DFT results

Compound; Case; Method; Remark; Lower-bound log10 rate selectivity, uptake on nitrided Si over uptake on SiO2, at 150 °C; Lower-bound log10 rate selectivity, uptake on nitrided Si over uptake on SiO2, at 250 °C; Lower-bound log10 rate selectivity, uptake on nitrided Si over uptake on SiO2, at 350 °C; Upper bound of log10(rN-Si/r_SiO2) at 150 °C; Upper bound of log10(rN-Si/r_SiO2) at 250 °C; Upper bound of log10(rN-Si/r_SiO2) at 350 °C
Si(100)-(2×1), with one NH2 and one H on each dimer, and every NH2 on the same side of the row versus amorphous SiO2 with 4.1 OH per nm²; initial uptake of tricarbonyl(trimethylenemethane)ruthenium with no inhibitor, under 10 Pa of precursor; transition-state theory on ωB97M-V//r2SCAN+rVV10 (no better than guessing on published processes); "r2SCAN+rVV10 missed its lab check on sticking probabilities; first steps on ideal surfaces, not a film's selectivity; one patch of a glass that a learned potential made; the limits are for a further step that takes 1 s or no time; the reference surface relaxed to a lower form; the slab has a lower form; this approach missed its lab check on selectivity"; -10.7; -7.8; -7.1; -8.0; -5.5; -2.5